First-principles data

rev-vdW-DF2//r2SCAN+rVV10 gives the etch step (*N)2(*NH)SiF + HF(g) → (*N)2SiF2···*NH2 (HF adding across the Si-N back bond (to *NH)) on NH<sub>2</sub>/NH-terminated β-Si<sub>3</sub>N<sub>4</sub>(0001) (6.0 and 6.0 nm⁻², respectively) (cell area 1.50 nm²) (remark: r2SCAN+rVV10 missed its lab check on barriers) an activation energy from the adsorbed state of 1.38 eV, a transition-state energy relative to the separated reactants of 0.64 eV and a transition-state energy relative to the final state, E<sub>TS</sub> − E<sub>FS</sub> of 0.42 eV.

PBEsol on rescaled r2SCAN geometries predicts that oxygen trapped by the hafnium vacancy in hafnium diboride in P6/mmm, #191 (Hf vacancy creation plus O insertion beside 1 B, chemical potentials set by O<sub>2</sub> gas and pure hafnium) (remark: not checked against measurements) has a solution energy without ZPE correction of 5.05 eV and an energy of dissolution (r2SCAN ZPVE included) of 5.10 eV.

r2SCAN+rVV10 gives rock salt GaN with As on 2.08% of the anion sites (no applied stress or strain, modeled with a Ga<sub>48</sub>N<sub>47</sub>As cell) (remark: not checked against measurements) a unit-cell parameter a of 4.239 Å.

hybrid DFT (HSE06) gives substitutional Sc on the Si site paired with substitutional vanadium on the Si site in 4H-silicon carbide in P6<sub>3</sub>mc, #186 (4H polytype, charge +1, spin 1/2, on the quasi-cubic site of Si and the quasi-cubic site of Si, about C1 symmetry, nucleus: V with 4 C at 1.83 to 1.93 Å, part of the defect, 5.13 Å from the atom with the most spin) (remark: transition-metal guests' couplings missed their lab check) a ⁵¹V HFC tensor eigenvalue with the smallest absolute value of 0.83 MHz, an intermediate-magnitude principal value of the ⁵¹V hyperfine tensor of 1.49 MHz, a largest-magnitude principal value of the ⁵¹V hyperfine tensor of 1.92 MHz and a core-electron contribution to the ⁵¹V Fermi contact coupling of 1.19 MHz.

rev-vdW-DF2 predicts that an ordered monolayer of the phosphonic acid C6H7O3P (R-PO(OH)2 → RPO3H* + ½ H2, R = phenyl) on unpassivated θ-TaN(0001), Ta-terminated (3.84 × 10¹⁴ molecules/cm², 2 per cell) (remark: not checked against measurements) has a work function Φ of the uncoated substrate of 5.28 eV.

r2SCAN + one-dimensional multiphonon theory with HSE06 coupling gives interstitial H in θ-Al2O3 in C2/m (net spin 1 μB at charge 0 and 0 μB at charge -1) (remark: one charge is never the lowest (negative U); from an extrapolated curve; near or past the s-wave limit, so it only shows fast capture; such values missed their lab check badly, and real capture can be far faster) a hole trapping cross-section at 300 K, direct multiphonon mechanism, trap charge -1 before capture of 3.5e-13 cm².

r2SCAN+rVV10//rev-vdW-DF2 gives the reaction TaBr* → Ta* + Br* on Al-terminated Al3Ta(110) precovered with 9.3 C per nm² (1.4 nm² cell) (remark: the same calculation in rev-vdW-DF2 missed its lab check on clean surfaces' barriers; the layer has a lower arrangement that the search missed; the surface itself rearranges; the search may have missed a lower arrangement of the layer; may include a further rebuilding of the surface) a transition-state destabilization relative to the clean surface, both energies referenced to the gas (positive = less stable) of -2.35 eV.

r2SCAN+rVV10 gives the band of the bend of CH bonded to two C and N (the higher in wavenumber of 2 such; 2 modes per cell) at the reacting site after the step SiH3(NiPr2) → SiH3* + NiPr2* on adsorbate-free Mo(110) (simulation cell of 1.1 nm²) (remark: not checked against measurements; the product may have lower forms) an IR intensity per cell with the field normal to the surface of 8.6 km/mol.

DLPNO-CCSD(T)/CBS//B3LYP-D4 plus ωB97M-V/SMD solvation gives the wet-etch scission of the Si-Si bond of the Si-rich SiN_x model cluster SiH<sub>2</sub>(NH<sub>2</sub>)-SiH<sub>3</sub> by OH⁻ (explicit solvation by 3 further H2O, 1 mol dm⁻³ etchant, by an associative mechanism) (remark: this method missed its lab check; the change with temperature is unreliable) a log10(k<sub>Eyring</sub>/s⁻¹) per bond at 80 °C with 1 mol/L etchant of 5.1.

DFT (r2SCAN) gives the recoil ejection of Al from the surface of AlN(10-10), with one F on each top Al and one H on each top N (kick along the outward normal to the Al atom, which has 4 Al-N bonds to the surface and lies 2.45 Å below the highest atom, 0.93 nm² cell at 0 K) a pre-kick mean Al-N bond length to the surface of 1.88 Å, a Bader effective charge of the struck aluminum atom before momentum transfer of 2.40 e and an avg. Bader charge (bonded N neighbors, pre-kick) of -2.23 e.

r2SCAN+rVV10 predicts that zinc blende ZnO with Li on 8.33% of the cation sites and Sc on 8.33% of the cation sites (stress-free, one quasi-random Zn40Li4Sc4O48 cell) (remark: not checked against measurements) has an E − E<sub>wz</sub> of 12.6 meV per formula unit.

PBEsol + non-self-consistent spin-orbit coupling on rescaled r2SCAN geometries gives a free-standing (110) nanofilm (thickness 1.91 nm) of OsAl in Pm-3m, #221 (number of atomic layers: 9, T: 300 K, transport axis: [1-10]) (remark: not checked against measurements) a Sharvin conductance per width G<sub>Sh</sub>/W at a Fermi-level offset of -0.2 eV of 21.7 G₀/nm, a Sharvin conductance per width G<sub>Sh</sub>/W at a Fermi-level offset of -0.1 eV of 20.7 G₀/nm, a Sharvin conductance per width G<sub>Sh</sub>/W at a Fermi-level offset of +0.1 eV of 19.6 G₀/nm and a Sharvin conductance per width G<sub>Sh</sub>/W at a Fermi-level offset of +0.2 eV of 18.6 G₀/nm.

r2SCAN-D4//ωB97X-D3(BJ) predicts that the gas-phase protolysis SiH(CH3)2(OH) + H2O → SiH(CH3)(OH)2 + CH4 (remark: the same calculation in ωB97M-V missed its lab check on activation energies) has an activation enthalpy ΔH‡ at 298 K for the singlet pathway from isolated reactants of 145.1 kJ mol⁻¹.

DFT (r2SCAN) gives an O atom (bonded to 2 In, 1 Ga and 1 Zn; 3.29 Å from the defect) at interstitial H (charge -1; as a hydroxyl; nearest metals In at 2.5 Å, In at 2.7 Å, In at 2.8 Å, Ga at 2.8 Å and Ga at 2.9 Å) in amorphous In-Ga-Zn oxide (In:Ga:Zn = 10:1:1) (remark: such values missed their lab check; a learned potential made the glass; it may ionize in a larger cell; metals trap two of the electrons, and in HSE06 such forms are almost never as stable as charge +1) a ¹⁷O quadrupolar coupling constant C_Q of -3.34 MHz and a quadrupolar asymmetry parameter η<sub>Q</sub> of 0.33.

r2SCAN on PBEsol geometries gives S on Au's site at the 1/2⟨110⟩ 60° dislocation in Au in Fm-3m (Burgers vector 1/2⟨110⟩, line along ⟨110⟩, glide plane (111), one defect per 8.7 Å of line) (remark: this method missed its lab check in other metals) a binding energy to the dislocation (positive = attractive) of 0.34 eV.

DFT (r2SCAN) gives an O atom (bonded to 1 In and 2 Ga; 3.71 Å from the defect) at interstitial H (charge +1; as a hydroxyl; nearest metals Ga at 2.4 Å, In at 2.8 Å, Ga at 2.8 Å, In at 3.0 Å and Ga at 3.1 Å) in amorphous In-Ga oxide (In:Ga = 1:2) (remark: not checked against measurements; a learned potential made the glass; without the cell's charged background, about 0.2 eV higher per unit of positive charge; with the core hole its sign may differ) an initial-state O 1s core-level binding energy shift relative to the O average in the defect-free film of -0.14 eV and an O 1s binding energy shift without final-state effects, relative to the same atom in the absence of the defect of -0.03 eV.

r2SCAN+rVV10 gives the reaction Al(CH3)3(g) → Al(CH3)2* + CH3* (dissociative adsorption; Al(CH3)2 goes to the As atom and CH3 to the Ga atom) at two bonded surface atoms (bare Ga and bare As) on clean GaAs(111)A-2×2 (1.66 nm² cell) a ZPE correction to the activation barrier, relative to the adsorbed state of 0.00 eV, a change in the transition-state energy on including ZPE, versus separated reactants of 0.07 eV, a zero-point vibrational contribution to ΔE<sub>ads</sub> in the pre-reaction state of 0.07 eV and a difference in zero-point energy between the product and the separated reactants (product minus reactants) of 0.08 eV.

r2SCAN molecular dynamics predicts that the recoil ejection of Ti from the surface of pristine TiN(100) after an uptake of 8.4 O atoms nm⁻² (single MD trajectory, 19.31 eV outward normal recoil of Ti (1 Ti-N, 4 Ti-O surface bonds, depth 0.25 Å below the top atom), cell area 0.71 nm², 0 K) has a Ti height change z(6.19 fs) − z(0) of 0.54 Å, a Ti height change z(12.76 fs) − z(0) of 1.08 Å, a Ti height change z(18.77 fs) − z(0) of 1.52 Å, a Ti height change z(27.25 fs) − z(0) of 2.05 Å, a Ti height change z(37.78 fs) − z(0) of 2.58 Å and a Ti height change z(48.25 fs) − z(0) of 3.02 Å.

r2SCAN+rVV10//rev-vdW-DF2 gives SiH(CH<sub>3</sub>)<sub>3</sub>* → Si(CH<sub>3</sub>)<sub>3</sub>* + H* on Ru(0001) precovered with 9.8 O/nm² (A = 1.02 nm²) (remark: the same calculation in rev-vdW-DF2 missed its lab check on clean surfaces' barriers) a reaction barrier measured from the adsorbed reactant of 0.22 eV.

DFT (PBEsol) predicts that VC in Fm-3m (in tension along [111], other stresses relaxed) (remark: past the first instability in r2SCAN) has a tensile stress (true) at 10% extension of 44.1 GPa, a tensile stress (true) at 12.5% extension of 52.8 GPa, a tensile stress (true) at 15% extension of 60.2 GPa, a tensile stress (true) at 17.5% extension of 65.6 GPa, a tensile stress (true) at 20% extension of 69.1 GPa and a tensile stress (true) at 22.5% extension of 72.0 GPa.

HSE06 on r2SCAN geometries predicts that a Ga atom (bonded to 4 O; 3.99 Å from the defect) at an O vacancy holding two H (charge 0; as two H on metals; the missing O was bonded to 2 Ga and 2 Zn; nearest metals Zn at 1.7 Å, Ga at 2.0 Å, Ga at 2.2 Å, Zn at 2.4 Å and Zn at 3.5 Å) in a-Ga-Zn-O (cation ratio Ga:Zn = 2:1) (remark: such values missed their lab check; a learned potential made the glass) has a ⁷¹Ga NMR quadrupolar coupling parameter C_Q of -13.3 MHz.

r2SCAN ΔSCF on HSE06 geometries predicts that an Al atom (bonded to 4 O at 1.67 to 1.89 Å; 2.7 Å from the defect's centre; 4.1 Å into the amorphous Al2O3 from the interface) at an O vacancy with added N (charge +5; 1.8 Å into the amorphous Al2O3 from the interface) in a stack of a-Al<sub>2</sub>O<sub>3</sub> on a-InGaZnO<sub>4</sub> (remark: atoms' shifts narrowly missed their lab check; one small model of the interface; includes a wider rearrangement of the stack; an unsure alignment; atoms move off their sites; the frozen core made Al's shifts 12% off in test molecules) has an Al 2p core-level shift relative to the same atom in the defect-free structure of 1.65 eV.

DFT (r2SCAN) gives the Ag interstitial in sellaite (magnesium fluoride) (remark: the guest may have taken a host atom's site) a distance between Ag and its nearest neighbor F in the +2 charge state of 2.00 Å, a distance between Ag and its nearest neighbor F in the +1 charge state of 2.16 Å and a distance between Ag and its nearest neighbor Mg in the -1 charge state of 2.44 Å.

hybrid DFT (HSE06) predicts that Mn migration by the interstitial mechanism in ZrSiO4 in I41/amd (path: the lowest for long-range travel along one line, charge 0) (remark: an unconfirmed saddle; not checked against measurements) has a migration energy barrier of 0.20 eV and a ΔV<sub>m</sub> (> 0 if the migration barrier rises under compression) of -1.5 Å³.

ωB97M-V/SMD//B3LYP-D4 predicts that the H<sub>3</sub>PO<sub>4</sub>/H<sub>3</sub>O⁺ pathway for Si–N cleavage of the SiO_xN_y model cluster Si(OSiH<sub>3</sub>)<sub>2</sub>(NH<sub>2</sub>)-NHSiH<sub>3</sub> in water (explicit solvation by 3 extra waters, 1 molar etchant in preassociated form, associative channel) (remark: this method missed its lab check) has an electronic complexation energy (reactant complex minus separated reactants) of -92.3 kJ mol⁻¹, an electronic energy of the first saddle point (Si–O bond formation) measured from the separated reactants of -85.7 kJ mol⁻¹, an electronic energy ΔE of the first intermediate (an adduct) with the separated reactants as zero of -107.8 kJ mol⁻¹, a ΔE(TS2, H transfer) relative to separated reactants of -89.4 kJ mol⁻¹, an electronic energy of the second reaction intermediate (adduct) measured from the reactants at infinite separation of -136.1 kJ mol⁻¹ and an electronic energy of the third saddle point (Si-N breaking) relative to the separated-reactant limit of -107.1 kJ mol⁻¹.

r2SCAN-D4/SMD//B3LYP-D4 predicts that the aqueous oxidation of the Si-H bond of Si(SiH<sub>3</sub>)(OH)<sub>2</sub>-H (a cluster model of silicon) by H<sub>2</sub>O<sub>2</sub> with F⁻ (microsolvated by 3 additional waters, 1 M etchant with its components preassociated, oxidation via a stepwise route) (remark: this method missed its lab check) has a ΔG of the reactant complex vs. separated reactants (25 °C) of -4.4 kJ mol⁻¹, a Gibbs activation energy ΔG‡ of TS1 measured from the separate reactants (2 H transfers with formation of the Si-O bond, 25 °C) of 80.2 kJ mol⁻¹, a Gibbs energy of the addition intermediate at 25 °C measured from the isolated reactants of 30.9 kJ mol⁻¹, a free energy of the second transition state with respect to the isolated reactants, H–O bond making, Si–H bond breaking, O–O bond breaking and 2 H transfers, 25 °C of 43.4 kJ mol⁻¹ and a product-complex free energy at 25 °C, referenced to the free reactants of -442.6 kJ mol⁻¹.

DFT (r2SCAN) gives substitutional O on the Se site paired with substitutional Ta on the W site in 2H-tungsten diselenide (2H polytype, at the measured lattice, charge -1, atom: Ta with 1 O at 2.08 Å and 5 Se at 2.56 to 2.57 Å, part of the defect) a QTAIM atomic charge of Ta in the ground state of 1.69 e.

HSE06 on r2SCAN geometries gives an O atom (bonded to 3 Ga; to 4 Ga without the defect; 2.35 Å from the defect) at an O vacancy (charge 0; the missing O was bonded to 4 Ga; nearest metals Ga at 2.0 Å, Ga at 2.1 Å, Ga at 2.3 Å, Ga at 2.3 Å and Ga at 3.1 Å) in amorphous Ga2O3 (remark: such values missed their lab check; a learned potential made the glass) a ¹⁷O quadrupolar coupling constant C_Q of 4.65 MHz.

hybrid DFT (HSE06) predicts that Mg at a substitutional site paired with the H interstitial in diamond (carbon) (charge 0, spin 1/2, about Cs symmetry, nucleus: C with 4 C at 1.50 to 1.60 Å and 1 Mg at 2.01 Å, 1.53 Å from the atom with the most spin, mean of 2 alike) has a principal ¹³C hyperfine coupling constant of smallest magnitude of -7.23 MHz, a middle principal component of the carbon-13 HFC tensor (ordered by magnitude) of -11.1 MHz, a ¹³C hyperfine tensor eigenvalue with the largest absolute value of -12.0 MHz and a core-polarization correction to the ¹³C Fermi-contact hyperfine coupling of 0.27 MHz.

PBE0-D3(BJ)/SMD//B3LYP-D4 gives the reaction of HCl with GaF<sub>2</sub>(H<sub>2</sub>O)–OGa(OH)<sub>2</sub>(H<sub>2</sub>O) (model compound for Ga<sub>2</sub>O<sub>3</sub>) that cleaves the Ga–O linkage in aqueous solution (route starting with metal binding of the new group, in 1 M pre-associated etchant with 3 extra explicit solvent waters) (remark: this method missed its lab check; includes the metal's uptake of water; the metal may hold too few waters; forms with a further bridge, which can be much lower, were left out) a ΔG of the reactant complex vs. separated reactants (25 °C) of -36.5 kJ mol⁻¹, a first transition-state free energy referenced to the reactants at infinite separation (gallium–chlorine bond formation, 25 °C) of -13.2 kJ mol⁻¹, a free energy at 25 °C of the intermediate with the bond unbroken and a new non-aqua ligand on the metal centre, relative to the isolated reactants of -41.3 kJ mol⁻¹ and a Gibbs energy at 25 °C of the second transition state, where the gallium–oxygen bond breaks, referenced to infinitely separated reactants of -11.8 kJ mol⁻¹.

LAK on r2SCAN geometries predicts that an O atom (bonded to 4 In; 3.21 Å from the defect) at two interstitial H from a split H2 (charge 0; as one H on metal and a hydroxyl; the metals nearest to either H are Zn at 1.7 Å, In at 2.1 Å, In at 2.6 Å, In at 2.8 Å and In at 2.9 Å) in amorphous In-Zn oxide (In:Zn = 2:1) (remark: such values missed their lab check; a learned potential made the glass; the sign means little, as η is near 1) has a ¹⁷O quadrupolar coupling constant C_Q of -1.64 MHz.

transition-state theory on rev-vdW-DF2//r2SCAN+rVV10 predicts that the reaction O-H* + SnI4 → O-SnI3* + HI (first ligand exchange) on α-cristobalite SiO2(101) with 4.9 single silanols per nm² (1.63 nm² cell) (remark: r2SCAN+rVV10 missed its lab check on barriers) has a log10 k for the surface reaction of the adsorbed reactant (k in s⁻¹, 300 °C) of 2.4 and a log10 k for the surface reaction of the adsorbed reactant (k in s⁻¹, 400 °C) of 3.7.